First-principles data

compound	space group	case	functional	remark	mean electron effective mass [m_e]	experiment
La3ScO6	Cm	on the lattice of La3YO6	DFT-r2SCAN	-	1.81	-
ordered Al₂S₁.₅Se₁.₅	P2/m	-0.75% uniaxial strain along [100]	PBE+D3(BJ)	-	0.29	-
GaAl3N4	Cm	-	DFT-r2SCAN	-	0.28	-
Au₃TaS₂Te₂	Cmm2	-	DFT-PBE	-	0.24	-
ScAlO₃	R32	-	DFT-r2SCAN	-	2.01	-
zinc-blende AlSb	-	+0.5% uniaxial strain along [111]	DFT-r2SCAN	doubtful: the k-points may have missed a band edge, or a crossing of bands	0.34	unstrained AlSb (F-43m): electron mass 0.3 m_e (approximate)
ZrSn₃C₄	P-43m	+1.5% uniaxial strain along [001], other dimensions held	DFT (LDA)	-	0.39	-
SICl	R-3	-	DFT-PBEsol	-	1.99	-
K₂PtC₂	P-3m1	+2% uniaxial strain along [11-20]	DFT-r2SCAN	doubtful	0.26	-
Al₄B₃P₇	Cm	-	DFT-PBE	doubtful	0.33	-
Si₂GeO₆	C2	-	optB88-vdW	-	0.53	-
W₃TeO₁₂	Pmmm	-	DFT-PBEsol	doubtful	0.70	-